According to TASK, AgHg2BS4 in No. 121 has a calculated band gap Eg of 1.1 eV.
According to r2SCAN, BiInTe in No. 62 has a formation energy of -0.3 eV atom⁻¹.
According to r2SCAN, Zn3Te2Se (010) in No. 9 has a surface energy σ of 0.3 J/m².
According to r2SCAN, La36W5SbO72 in No. 2 has a volume of 16 Å³ per atom.
At the r2SCAN level, Mg4HgS5 in R3m shows a volume of 23 Å³ per atom.
At the r2SCAN level, SrCaGe in No. 129 shows a calculated minimum direct energy gap of 0.71 eV.
According to r2SCAN, Ti3ReRh2 in No. 164 (remark: the magnetic order is undecided) has a net magnetic moment μ of 0.1 μB per atom.
At the r2SCAN level, Ni25Si9N in No. 143 (NM calculation) shows a formation energy of -0.4 eV atom⁻¹.
At the HSE06 level, NaAgF4 in No. 140 shows a calculated band gap Eg of 3.4 eV.
At the r2SCAN level, SrLa3Ru in No. 221 shows a formation energy of -0.2 eV atom⁻¹.
According to HSE06, CdGa10O16 in R3m has a calculated band gap Eg of 3.6 eV.
At the r2SCAN with the RPA's correction level, a Va(Pd) (q = 0) center in Pd2Ag in No. 139 shows a formation energy of a neutral Pd vacancy including the random phase approximation correction of 1.58 eV.
According to r2SCAN, ordered Ba1.5Ca0.5PbO4 (011) in No. 6 has a surface energy σ of 0.7 J/m².
At the r2SCAN level, Li7NbO6 in R3 shows a self-trapped electron level depth of 1.93 eV, an electron self-trapping energy of 0.83 eV and an electron self-trapping energy at a metal or metalloid site of 0.83 eV.
According to r2SCAN+U+rVV10, Cu8V7WO32 in No. 1 has a volume of 11 Å³ per atom.
According to r2SCAN, ScHf4N5 in No. 87 has a formation energy of -2.0 eV atom⁻¹.